Computed values

Crystal; Symmetry; Method; Remark; Result
Sr2AuP; R3m, no. 160; rMS-RPBEl; -; "harmonic average of the effective mass of holes over crystal directions 1.621 m0; energy per atom referenced to the Fm-3m structure 10.13 meV per atom"
Ag2CaSiSSe3; Cm, no. 8; BEEF-vdW; doubtful; harmonic average of the effective mass of holes over crystal directions 0.760 m0
RbAlTe2; I4/mcm, no. 140; DFT-PBEsol; -; harmonic average of the effective mass of holes over crystal directions 0.656 m0
Ba4PbTe5; I4/mmm, no. 139; rev-vdW-DF2; -; harmonic average of the effective mass of holes over crystal directions 0.319 m0
ordered Ga1.5Al0.5PN; Amm2, no. 38; TASK; doubtful; harmonic average of the effective mass of holes over crystal directions 0.326 m0
SrZrP2O8; P-3, no. 147; DFT-PBEsol; -; "harmonic average of the effective mass of holes over crystal directions 2.206 m0; G_VRH 40.95 GPa; modulus of elasticity (Hill average) 102.8 GPa; C11 152.5 GPa; C12 65.55 GPa"
CdGa2SnAs4; I-42m, no. 121; DFT (r2SCAN); doubtful: the gap is so narrow that the bands may be inverted; harmonic average of the effective mass of holes over crystal directions 0.046 m0
Pb2Sn3HgS6; Cm; rVV10; doubtful; harmonic average of the effective mass of holes over crystal directions 0.603 m0
InGeO3; P-31m; HLE16; -; harmonic average of the effective mass of holes over crystal directions 1.063 m0
K2TlPO4; Imm2; r2SCAN+D3(BJ)-ATM; doubtful; harmonic average of the effective mass of holes over crystal directions 1.328 m0
nickel orthovanadate; P-1, no. 2; r2SCAN+rVV10; doubtful; harmonic average of the effective mass of holes over crystal directions 2.809 m0
ordered Na0.5Li0.5SnBr3; R3, no. 146; DFT (LDA); -; harmonic average of the effective mass of holes over crystal directions 0.812 m0